Simulation summary

Within r2SCAN+D3(BJ), a sheet of InTeI (P21/c) (1 layer) is found to have a mean nearest-neighbour distance of 2.753 angstrom, a thickness between the outermost atoms of 4.955 angstrom, a lattice constant a of 7.800 angstrom and a unit-cell parameter b of 8.344 angstrom.

Within DFT (PBEsol), a (10-10)-oriented surface of Al2Cu (P-3m1) (14.7 Å film) is found to have a mean nearest-neighbour distance of 2.496 angstrom, a z_max − z_min of the slab's atomic positions of 13.56 angstrom and a shortest interatomic distance of 2.465 angstrom.

A (010)-oriented surface of Ba2GeSi (Amm2) (10.0 Å film) was studied in DFT (PBEsol), where its mean nearest-neighbour distance equals 2.900 angstrom, its z_max − z_min of the slab's atomic positions equals 7.762 angstrom and its shortest interatomic distance equals 2.487 angstrom.

The (100) surface of C54 TiGe2 (Fddd) (8.7 Å film) was studied in DFT (PBEsol), where its mean nearest-neighbour distance equals 2.550 angstrom, its z_max − z_min of the slab's atomic positions equals 7.352 angstrom and its shortest interatomic distance equals 2.496 angstrom.

Within DFT (PBE), a (100)-oriented surface of HfWO4 (I-4m2) (6.0 Å film) is found to have a mean nearest-neighbour distance of 1.910 angstrom, a z_max − z_min of the slab's atomic positions of 5.981 angstrom and a shortest interatomic distance of 1.791 angstrom.

Within DFT (PBE), the (100) surface of tetragonal BaNi2As2 (I4/mmm) (6.2 Å film) is found to have a mean nearest-neighbour distance of 2.526 angstrom, a z_max − z_min of the slab's atomic positions of 4.647 angstrom and a shortest interatomic distance of 2.274 angstrom.

A sheet of BiCrS2Br2 (Pmm2) (1 layer) was studied in rev-vdW-DF2, where its mean nearest-neighbour distance equals 2.589 angstrom, its thickness between the outermost atoms equals 6.343 angstrom, its lattice constant a equals 3.744 angstrom and its unit-cell parameter b equals 5.114 angstrom.

A (110)-oriented surface of Ru2GaAl (P4/mmm) (6.3 Å film) was studied in DFT (PBEsol), where its mean nearest-neighbour distance equals 2.551 angstrom, its z_max − z_min of the slab's atomic positions equals 4.407 angstrom and its shortest interatomic distance equals 2.531 angstrom.